| Compound | Case | Functional | Remark | Result |
|---|---|---|---|---|
| amorphous HfO2 with 6.7 OH per nm² | reaction O-H* + InCp → O-In* + CpH (InCp = (cyclopentadienyl)indium), 1.19 nm² cell | HSE06-D3(BJ)//r2SCAN+rVV10 | r2SCAN+rVV10 missed its lab check on barriers; one patch of a glass that a learned potential made | activation energy from the adsorbed state 0.94 eV; E_TS − E(separated reactants) -0.08 eV |
| TiN(100) (clean surface) | reaction Mo(CO)6 → Mo(CO)5* + CO* at a full inhibitor layer of butanethiol (bound by BuSH → C4H9S* + ½ H2; 5.6 per nm²), A = 1.78 nm² per cell | optB88-vdW//r2SCAN+rVV10 | not checked against measurements; from a constrained structure, not a true saddle; its electronic state is in doubt; the reference layer relaxed to a lower form | activation energy from the adsorbed state 5.16 eV |